DFT results

| formula | system | functional | remark | result |
|---|---|---|---|---|
| first transition state in the aqueous cleavage of the Ge-Ge bond of GeH(GeH3)(OH)-GeH3 (a cluster model of germanium) by HF2⁻ | 3 further explicit waters, etchant at 1 mol/L, direct path with no adduct; at this point: Ge-F forms and Ge-Ge breaks | ωB97M-V/SMD//B3LYP-D4 | - | Wiberg bond index (WBI) for the Ge-Ge bond to the departing group 0.24; charge of the central Ge in Knizia's intrinsic atomic orbital scheme 1.00 e; IAO partial charge of the leaving germanium atom -0.32 e; forming-bond Ge–F Wiberg index 0.50 |
| second transition state in the aqueous oxidation of the Ge-Ge bond of GeH(OH)2-GeH3 (a cluster model of germanium) by HO2⁻ | 3 further explicit waters, etchant at 1 mol/L, multistep oxidation; at this point: Ge-O forms, Ge-Ge breaks, O-O breaks and H transfer | ωB97M-V/SMD//B3LYP-D4 | probably too high, as this functional overestimates saddles with a long O-O bond | Wiberg bond index (WBI) for the Ge-Ge bond to the departing group 0.62; charge of the central Ge in Knizia's intrinsic atomic orbital scheme 1.17 e; IAO partial charge of the leaving germanium atom 0.25 e |
| intermediate in the aqueous oxidation of the Ge-Ge bond of Ge(GeH3)(OH)2-GeH3 (a cluster model of germanium) by ClO⁻ | 3 further explicit waters, etchant at 1 mol/L, multistep oxidation; at this point: adduct | ωB97M-V/SMD//B3LYP-D4 | - | Wiberg bond index (WBI) for the Ge-Ge bond to the departing group 0.91; charge of the central Ge in Knizia's intrinsic atomic orbital scheme 0.91 e; IAO partial charge of the leaving germanium atom 0.23 e |
| the first transition state in the aqueous cleavage of the Ge-Ge bond of Ge(GeH3)(OH)2-GeH3 (a cluster model of germanium) by HCl | 3 further explicit waters, etchant at 1 mol/L, its parts already together, direct path with no adduct; at this point: Ge-Cl forms and Ge-Ge breaks | ωB97M-V/SMD//B3LYP-D4 | - | Wiberg bond index (WBI) for the Ge-Ge bond to the departing group 0.13; charge of the central Ge in Knizia's intrinsic atomic orbital scheme 1.12 e; IAO partial charge of the leaving germanium atom -0.36 e; forming-bond Ge–Cl Wiberg index 0.81 |
| first transition state in the aqueous oxidation of the Ge-Ge bond of GeHF2-GeH3 (a cluster model of germanium) by H2O2 | 3 further explicit waters, etchant at 1 mol/L, multistep oxidation; at this point: Ge-O forms and 2 H transfers | ωB97M-V/SMD//B3LYP-D4 | - | Wiberg bond index (WBI) for the Ge-Ge bond to the departing group 0.92; charge of the central Ge in Knizia's intrinsic atomic orbital scheme 1.12 e; IAO partial charge of the leaving germanium atom 0.25 e; forming-bond Ge–O Wiberg index 0.44 |
| second transition state in the aqueous cleavage of the Ge-Ge bond of Ge(GeH3)(OH)2-GeH3 (a cluster model of germanium) by H3PO4 | 3 further explicit waters, etchant at 1 mol/L, associative path; at this point: Ge-Ge breaks | ωB97M-V/SMD//B3LYP-D4 | - | Wiberg bond index (WBI) for the Ge-Ge bond to the departing group 0.24; charge of the central Ge in Knizia's intrinsic atomic orbital scheme 1.26 e; IAO partial charge of the leaving germanium atom -0.27 e |
| the first transition state in the aqueous oxidation of the Ge-Ge bond of Ge(GeH3)(SiH3)(OH)-GeH3 (a cluster model of SiGe) by H2O2 | 3 further explicit waters, etchant at 1 mol/L, multistep oxidation; at this point: Ge-O forms and 3 H transfers | ωB97M-V/SMD//B3LYP-D4 | - | Wiberg bond index (WBI) for the Ge-Ge bond to the departing group 0.97; charge of the central Ge in Knizia's intrinsic atomic orbital scheme 0.42 e; IAO partial charge of the leaving germanium atom 0.28 e; forming-bond Ge–O Wiberg index 0.17 |
| second transition state in the aqueous cleavage of the Ge-Ge bond of GeH(GeH3)(OH)-GeH3 (a cluster model of germanium) by OH⁻ | 3 further explicit waters, etchant at 1 mol/L, associative path; at this point: Ge-Ge breaks | ωB97M-V/SMD//B3LYP-D4 | - | Wiberg bond index (WBI) for the Ge-Ge bond to the departing group 0.30; charge of the central Ge in Knizia's intrinsic atomic orbital scheme 0.94 e; IAO partial charge of the leaving germanium atom -0.31 e |
| the third transition state in the aqueous cleavage of the Ge-Ge bond of Ge(GeH3)F2-GeH3 (a cluster model of germanium) by F⁻ | 3 further explicit waters, etchant at 1 mol/L, associative path; at this point: Ge-Ge breaks | ωB97M-V/SMD//B3LYP-D4 | - | Wiberg bond index (WBI) for the Ge-Ge bond to the departing group 0.17; charge of the central Ge in Knizia's intrinsic atomic orbital scheme 1.40 e; IAO partial charge of the leaving germanium atom -0.36 e |
| the first intermediate in the aqueous cleavage of the Ge-Ge bond of GeHF2-GeH3 (a cluster model of germanium) by F⁻ | 3 further explicit waters, etchant at 1 mol/L, associative path; at this point: adduct | ωB97M-V/SMD//B3LYP-D4 | - | Wiberg bond index (WBI) for the Ge-Ge bond to the departing group 0.94; charge of the central Ge in Knizia's intrinsic atomic orbital scheme 1.15 e; IAO partial charge of the leaving germanium atom 0.25 e |
| first intermediate in the aqueous cleavage of the Ge-Ge bond of GeH(GeH3)F-GeH3 (a cluster model of germanium) by HF | 3 further explicit waters, etchant at 1 mol/L, associative path; at this point: adduct | ωB97M-V/SMD//B3LYP-D4 | - | Wiberg bond index (WBI) for the Ge-Ge bond to the departing group 0.97; charge of the central Ge in Knizia's intrinsic atomic orbital scheme 0.63 e; IAO partial charge of the leaving germanium atom 0.27 e |
| intermediate in the aqueous oxidation of the Ge-Ge bond of Ge(GeH3)2F-GeH3 (a cluster model of germanium) by H2O2 | 3 further explicit waters, etchant at 1 mol/L, multistep oxidation; at this point: adduct | ωB97M-V/SMD//B3LYP-D4 | - | Wiberg bond index (WBI) for the Ge-Ge bond to the departing group 0.95; charge of the central Ge in Knizia's intrinsic atomic orbital scheme 0.50 e; IAO partial charge of the leaving germanium atom 0.27 e; Wiberg bond index (WBI) for the new Ge-O bond 0.33 |
| first transition state in the aqueous cleavage of the Ge-Ge bond of Ge(OH)3-GeH3 (a cluster model of germanium) by OH⁻ | 3 further explicit waters, etchant at 1 mol/L, associative path; at this point: Ge-O forms | ωB97M-V/SMD//B3LYP-D4 | - | Wiberg bond index (WBI) for the Ge-Ge bond to the departing group 0.90; charge of the central Ge in Knizia's intrinsic atomic orbital scheme 1.33 e; IAO partial charge of the leaving germanium atom 0.25 e; forming-bond Ge–O Wiberg index 0.17 |
| first intermediate in the aqueous cleavage of the Ge-Ge bond of GeF3-GeH3 (a cluster model of germanium) by water | 3 further explicit waters, in pure water, associative path; at this point: adduct | ωB97M-V/SMD//B3LYP-D4 | - | Wiberg bond index (WBI) for the Ge-Ge bond to the departing group 0.90; charge of the central Ge in Knizia's intrinsic atomic orbital scheme 1.45 e; IAO partial charge of the leaving germanium atom 0.30 e; Wiberg bond index (WBI) for the new Ge-O bond 0.37 |
| first intermediate in the aqueous cleavage of the Ge-Ge bond of GeH2F-GeH3 (a cluster model of germanium) by HF2⁻ | 3 further explicit waters, etchant at 1 mol/L, associative path; at this point: adduct | ωB97M-V/SMD//B3LYP-D4 | - | Wiberg bond index (WBI) for the Ge-Ge bond to the departing group 0.97; charge of the central Ge in Knizia's intrinsic atomic orbital scheme 0.75 e; IAO partial charge of the leaving germanium atom 0.24 e |
| first transition state in the aqueous cleavage of the Ge-Ge bond of Ge(SiH3)2(OH)-GeH3 (a cluster model of SiGe) by HF2⁻ | 3 further explicit waters, etchant at 1 mol/L, direct path with no adduct; at this point: Ge-F forms and Ge-Ge breaks | ωB97M-V/SMD//B3LYP-D4 | - | Wiberg bond index (WBI) for the Ge-Ge bond to the departing group 0.15; charge of the central Ge in Knizia's intrinsic atomic orbital scheme 0.84 e; IAO partial charge of the leaving germanium atom -0.38 e; forming-bond Ge–F Wiberg index 0.52 |